First-principles data

crystal; space group; case; method; remark; result
a 5-atom Mo cluster on α-cristobalite SiO2(101) with 4.9 NH2 per nm²; -; unreacted with the surface; rev-vdW-DF2; "the same calculation in r2SCAN+rVV10 missed its lab check; may include a change of the surface itself; rests on an intact structure that is metastable against reacting with the surface; the surface is metastable, as it has a lower form"; energy of the heaped or upright form less the flat-lying form -1.50 eV
Mo (110), bare; -; "bis(ethylcyclopentadienyl)ruthenium adsorbed on a full inhibitor layer of aniline (bound by aniline → C6H6N* + ½ H2; 2.6 per nm²), less one molecule per cell,, 1.54 nm² cell"; optB88-vdW//r²SCAN+rVV10; not checked against measurements; adsorption energy for molecular (undissociated) adsorption, negative if favourable -0.92 eV
gaseous SeH(iPr)⁺; -; doublet, cation of: hydrido(isopropyl)selenium; ωB97X-D3(BJ); -; "center–ligand internuclear distance R(Se–H) 1.475 Å; center–ligand internuclear distance R(Se–C) 1.955 Å; C-Se-H bond angle 95 °"
gas-phase reaction Hf(CH3)2Cp2 + SiH(OSiH3)3 → HfH(CH3)2Cp + Si(OSiH3)3(cyclo[CHCHCHCHCH]); -; "second reactant: a molecular model of a hydride; surface modeled: silica"; PW6B95-D3(BJ)//ωB97X-D3(BJ); not checked against measurements; enthalpy change of the reaction at 298 K 179.2 kJ mol⁻¹
gaseous PHF⁺; -; singlet, cation of: fluorohydridophosphorus; ωB97X-D3(BJ); -; zero-point energy 0.277 eV
Al2O3 on Al0.25Ga0.75N(0001); -; "Al atom (bonded to 3 O at 1.73 to 1.79 Å; 1.9 Å from the defect's centre; 4.6 Å into the amorphous Al2O3 from the interface at the Ga face (0001) of Al0.25Ga0.75N) at an O vacancy (charge +1; spin moment 1 μB; 4.8 Å into the amorphous Al2O3 from the interface at the Ga face (0001) of Al0.25Ga0.75N) in a stack"; HSE06 ΔSCF; "atoms' shifts narrowly missed their lab check; one small model of the interface; the glass has partly ordered; the mean of any spin-split line; atoms move off their sites; the frozen core made Al's shifts 12% off in test molecules; includes this model's interface dipole"; ΔEB(Al 2p) with respect to the mean EB inside the Al0.25Ga0.75N without the defect 1.38 eV
single W adatom on a 1-ML pseudomorphic Rh overlayer on Ru(0001); -; -; RPBE; "the same calculation in r2SCAN+rVV10 missed its lab check on metal adatoms; the added element's arrangement is assumed"; adsorption energy relative to the free atom (negative = bound) -5.682 eV
reaction [WOCl(OH)2(H2O)2] + Cl⁻ + H⁺ ⇌ [WOCl2(OH)(H2O)2] + H2O in aqueous solution; -; -; PBE0-D3(BJ)/SMD//B3LYP-D4 with 12 explicit outer waters; not checked against measurements, and ωB97M-V/SMD's mean absolute error on binding constants is 1.8 log units; decimal logarithm of the equilibrium constant K at 25 °C 1.7
a free-standing (001) film of 6 cation layers cut from polar orthorhombic (Pca21) Hf0.5Zr0.5O2; -; polar axis c, Hf and Zr in alternate planes, with 2 × (OH⁻ added on the positive face and H⁺ added on the negative face) per 26 Å² cell, faces named by its polarization as cut; HSE06 on r²SCAN+rVV10 geometries; "not checked against measurements; the film left that phase as it relaxed, and what it became depends on the search"; "slab energy in excess of the bulk crystal and free H2O at 0 K, divided by the total area of both surfaces 0.210 J m⁻²; energy with respect to the bulk monoclinic (P21/c) phase and isolated H2O at 0 K 124.8 meV per cation"
adsorbed Si atom on Si-precovered Rh(111), precoverage 9.9 × 10¹⁴ cm⁻²; -; 1.01 nm² cell; r²SCAN+rVV10//rev-vdW-DF2; "the same calculation in rev-vdW-DF2 missed its lab check on clean surfaces; the slab's lower magnetic state isn't used"; "E_form using SiH4 gas and H2 gas as references -0.59 eV; change in adsorption energy relative to the clean surface (positive = weaker binding) 0.95 eV"
Zn and Nb co-doped wurtzite GaN (16.7% and 8.33% of cation sites, respectively); -; stress-free, one quasi-random Ga36Zn8Nb4N48 cell; DFT (r2SCAN); not checked against measurements; √(C33^D/ρ) 7.55 km/s
amorphous In-Ga-Zn oxide (In:Ga:Zn = 2:3:1); -; "H atom (neighbours Ga at 1.60 Å (which has 3 O), In at 1.89 Å (5 O); nearest O at 2.53 and 2.63 Å) at an O vacancy holding one H (charge +1; as H on metal; the missing O was bonded to 2 In and 1 Ga; nearest metals Ga at 1.7 Å, In at 2.1 Å, In at 3.3 Å, In at 3.5 Å and Ga at 3.6 Å)"; LAK on r²SCAN geometries; "such values missed their lab check, which had only other elements; a learned potential made the glass"; "²H quadrupole coupling C_Q (eQV_zz/h) 0.099 MHz; quadrupolar asymmetry 0.14"
bare (111)-oriented copper surface; -; "C atom (bonded to 3 H and N; one of 4 alike) of intact adsorbed SiMe2(NMe2)2, coverage 1.14 per nm²"; PBEsol ΔSCF on r²SCAN+rVV10 geometries; "its lab check passed, but had no case like this; the hole is probably overscreened in this small cell"; Fermi-referenced C 1s XPS binding energy calibrated to a single measured peak 285.77 eV
antipolar orthorhombic (Pbca) HfO2 with Gd on 6.25% of the cation sites, Sc on 6.25% of the cation sites and compensating vacancies on 3.12% of the O sites; -; stress-free, one quasi-random Hf28Gd2Sc2O62 cell; DFT (PBEsol); "not checked against measurements; 4f levels left out"; computed E_gap (counting any defect levels) 3.95 eV
free pair of neutral manganese and tungsten atoms; -; lowest electronic state found, head-on collision, by centre-of-mass energy; scalar-relativistic PBE0; not checked against measurements; "apsis of the collision at 300 eV 0.838 Å; apsis of the collision at 1000 eV 0.634 Å; apsis of the collision at 3000 eV 0.4585 Å"
reaction Ru(EtCp)* + H* → Ru* + EtCpH* on Ru/Si-terminated CsCl-type RuSi(110); -; EtCpH: 1-ethylcyclopentadiene; optB88-vdW//rev-vdW-DF2; "the same calculation in rev-vdW-DF2 missed its lab check; the saddle has no imaginary mode on a rigid slab; close to its periodic image, so may depend on the cell's size; the saddle is only one stage's, and another may be higher; the barrier may be too low, as DFT didn't follow the whole path; DFT didn't follow the whole path"; E_act vs. separately adsorbed reactants 2.60 eV
otherwise bromine-terminated Si(001) 2x1 surface; -; reaction Si2H6(g) → SiH3* + SiH3* (dissociative adsorption) at the two atoms of one dimer (bare Si and bare Si), 2.36 nm² cell; transition-state theory on rev-vdW-DF2//r²SCAN+rVV10; r2SCAN+rVV10 missed its lab check on barriers; "log10 of the number of barrier crossings per second per free site from the gas at 1 Torr, 400 °C -0.6; log10 of the number of barrier crossings per second per free site from the gas at 1 Torr, 600 °C -0.2; log10 of the number of barrier crossings per second per free site from the gas at 1 Torr, 800 °C 0.2; log10 of the number of barrier crossings per second per free site from the gas at 1 Torr, 1000 °C 0.4; log10(k/s⁻¹) from the adsorbed state at 400 °C 6.8; log10(k/s⁻¹) from the adsorbed state at 600 °C 8.0"
vitreous HfSiO4; -; reaction Si-O + H2O → Si-OH + H-O of one molecule with one Si-O bond, at one 1.68 Å bond picked for a low product, with the attacked Si bonded to 4 O, and the leaving O to 2 Si at an angle of 130° to the bond; r²SCAN+rVV10; "not checked against measurements; a learned potential made the glass; other bonds change too; the search is unsure in glasses with a metal"; pre-reactive complex energy relative to the separated reactants (free molecule and empty glass) -1.27 eV
excess hydrogen atom in a-Ta2N; -; mean over cells, most stable site half filled in equilibrium with ideal H2 gas; DFT (r2SCAN); "not checked against measurements; a learned potential made the glass"; "log₁₀[p_gas(25 °C)/bar] -13.2; log₁₀[p_gas(100 °C)/bar] -9.2; log₁₀[p_gas(400 °C)/bar] -2.0"
GaAl7N8; Cm; Mg on Al's site, an ordered alloy, on the 2a site with 4 N neighbours at a mean 1.90 Å; DD-RSH-CAM; this method missed its lab check on levels; "no-phonon line energy for electron trapping by the defect in charge state 0 4.76 eV; reorganisation energy λ for electron capture by a centre of charge 0 0.87 eV; average phonon energy ⟨ħω⟩ for electron trapping at a defect of charge 0 74 meV; lower limit on the Huang–Rhys factor for electron capture by a center of charge 0 11.8; classical barrier for nonradiative electron capture in the 0 charge state 4.32 eV; free-to-bound emission peak (radiative electron capture, initial q = 0) 3.88 eV"
cubic C; Fd-3m, cubic; Zn interstitial defect, charge -1, 1 unpaired electron, no free-carrier scattering; r²SCAN + T-matrix and Boltzmann transport; "this method missed its lab check on dopants that give free carriers; leaves out scattering by the defect's spin or reorientation; rough, as it's largely extrapolated to long waves"; κL at room temperature with 1 × 10²¹ defects/cm³ 137 W/mK
reaction [Hf(OH)4(H2O)2] + HNO2 ⇌ [Hf(NO2)(OH)3(H2O)2] + H2O in aqueous solution; -; ligand, in any protonation state: nitrite; r²SCAN-D4/SMD//B3LYP-D4 with no outer waters; not checked against measurements, and ωB97M-V/SMD's mean absolute error on binding constants is 8.1 log units; decimal logarithm of the equilibrium constant K at 25 °C 5.3
orthorhombic Si2Ti; Cmcm, orthorhombic; O bound to the Si vacancy, the lowest of the inequivalent Si sites; RPBE on rescaled r²SCAN geometries; not checked against measurements; "log10 of the vacancy concentration per host atom required to trap 50% of the O at 100 °C -17.2; log10 of the vacancy concentration per host atom required to trap 50% of the O at 400 °C -9.9; log10 of the vacancy concentration per host atom required to trap 50% of the O at 800 °C -6.5"
amorphous Ta2O5 with 4.7 OH/nm²; -; tricarbonyl(2,3-dimethylbutadiene)ruthenium adsorbed, 1.27 nm² cell, gas at 10 Pa; transition-state theory on HSE06-D3(BJ)//r²SCAN+rVV10; "not checked against measurements; one patch of a glass that a learned potential made; the slab has a lower form"; log10 of the fractional coverage of physisorbed or chemisorbed intact molecules in equilibrium with the gas at 250 °C, not counting reactions -2.3